Calculated properties

formula, symmetry, method, remark, energy of formation [eV per atom]
rhombohedral O2SrZn, R-3m, r²SCAN, -, -2.2
PtPd2Tl, P4/mmm, r²SCAN, -, -0.2
monoclinic Mg3MoO6, C2/m, GGA-PBEsol, -, -2.5
tetragonal Au3Mg4, I4/mmm, PET-OMat-S (machine-learned potential), -, -0.5
monoclinic Ba2BiO2PTe3, Cm, r²SCAN, -, -1.5
tetragonal PSiSn2Te2, P-4m2, HSE, doubtful: it includes the strain energy of another functional's geometry, 0.2
orthorhombic AgCoCu4Sn2, Pmm2, PET-OMat-S (machine-learned potential), -, 0.1
trigonal S8Sn3Ta, P-3m1, rev-vdW-DF2, -, -0.6
C14H10P2, P21/c, rVV10, -, 0.0
hexagonal Al2MnPb, P63/mmc, GGA-PBEsol, -, 0.3
monoclinic B3GaN2P2, Pm, HSE, doubtful: it includes the strain energy of another functional's geometry, -0.2
RbKNaAs, P63mc, DFT-LDA, -, -0.4